KNaSr$_2$Cl$_6$ [R3, #146], +2.25% uniaxial strain along [11-20]; HSEsol; theoretical band gap: 6.46 eV
Np$_3$Te$_4$ [I-43d, #220]; r2SCAN; theoretical band gap: 0.00 eV
AcCd$_2$BiO$_6$ [R3, #146], -3.6% biaxial strain in the (0001) plane, other dimensions held; MGGAC; theoretical band gap: 1.93 eV
C9H9NO2 [P-1], -2.4% biaxial strain in the (001) plane; HSE06+D3; theoretical band gap: 4.04 eV
AcMnTeO$_6$ [P-31m, #162]; HSE06 (remark: not the ground state); theoretical band gap: 0.00 eV
NaBa$_2$O$_6$Br [Fm-3m, #225]; WC; theoretical band gap: 0.80 eV
CTe$_2$ [P4$_2$/mnm, #136]; GW (G0W0 from r2SCAN); theoretical band gap: 1.89 eV
Ga$_4$Al$_4$Te$_3$SeS$_4$ [P3m1, #156], -4.5% uniaxial strain along [11-20], other dimensions held; PBEsol0; theoretical band gap: 1.63 eV
Ga$_4$SbBi$_3$ [P-43m, #215]; SCAN; theoretical band gap: 0.00 eV
Li3AsSSe3 [Cc]; HSE06; theoretical band gap: 0.00 eV
Cu2SnGeO6 [Pmm2]; PBEsol+D3(BJ); theoretical band gap: 0.00 eV
antiperovskite Ti$_3$AlN, +3% biaxial strain in the (111) plane; WC; theoretical band gap: 0.00 eV